Computed values

gaseous MoO3⁻, doublet, anion of: molybdenum trioxide | ωB97X-D3(BJ) | Hirshfeld charge on Mo 0.60 e | Hirshfeld charge per O atom -0.53 e | unpaired spin population on molybdenum from Hirshfeld analysis 0.97 | Hirshfeld spin population ρ_spin of each O 0.01
outward diffusion of N at the Ru(0001) surface, the most weakly bound atom of an adsorbed layer of 5.2 N atoms/nm² (3 per cell), with the others left on the surface, from its most stable site up to 2.15 Å deep to that on the surface | r²SCAN+rVV10 + harmonic transition-state theory on rescaled rev-vdW-DF2 geometries and vibrations (remark: not checked against measurements) | lg(k/s⁻¹) at 200 °C 3.0 | lg(k/s⁻¹) at 300 °C 4.8 | lg(k/s⁻¹) at 400 °C 6.1
N3≡Ga• dangling bond near the SiO2/GaN polar-face interfaces, 0.7 Å into the GaN from interface 1, the Ga face, (0001), of GaN against SiO2, total charge 0, reaction: Ga-H + H′2 → Ga-H′ + HH′ | HSE06 (remark: one path at one site in one model; an end point may not be fully relaxed; more than one step, with one saddle converged; the path dips below its end; not checked against measurements) | barrier height for the reverse reaction 1.07 eV
gaseous InOF⁺, doublet, cation of: fluorooxoindium | ωB97X-D3(BJ) | harmonic vibrational frequency of mode 1 of 4 (ascending order) 144 cm-1 | harmonic vibrational frequency of mode 2 of 4 (ascending order) 148 cm-1 | harmonic vibrational frequency of mode 3 of 4 (ascending order) 634 cm-1 | harmonic vibrational frequency of mode 4 of 4 (ascending order) 762 cm-1
rutile-structured TiO2 with Ti-site co-substitution of 2 Sc and 2 Ta per 8-f.u. supercell, lowest arrangement found, stress-free, space group Ima2, the ideal rutile cell's axes a ≤ b | PBEsol (remark: not checked against measurements; functionals disagree on whether it's polar; undoped rutile TiO2 comes out much too soft; includes local shifts around the defects) | mean Ti polar displacement along the a axis 0.000 Å | mean polar off-centring of titanium along the b axis 0.000 Å | average polar displacement of Ti along c 0.049 Å
reaction Cu(iPr-amd)* → Cu(CH3CH(CH2)NC(CH3)NCH(CH3)CH3)* + H* on Al-terminated θ-CuAl2(001), iPr-amd: N,N'-diisopropylacetamidinate | rev-vdW-DF2 (remark: this method puts whole depositions too far uphill) | reaction energy with each species adsorbed separately 0.21 eV
interstitial H in amorphous In-Ga-Zn oxide (In:Ga:Zn = 3:1:1), 168-atom sample no. 8 | HSE06 (remark: a learned potential made the glass; not checked against measurements; the RPA puts such levels lower in energy; the trap may ionise in a larger cell) | CTL (+1/-1) depth from the CBM, most stable site at each charge -0.93 eV
Cu (Fm-3m, cubic), interstitial hydrogen, H at its preferred site, with 6 Cu in its coordination shell | r²SCAN | smallest ħω of the three localized H modes in a rigid host lattice 96 meV | second-lowest of the three local vibrational mode energies of H (host atoms fixed) 96 meV | vibrational quantum hν of H in a rigid host (stiffest of three modes) 96 meV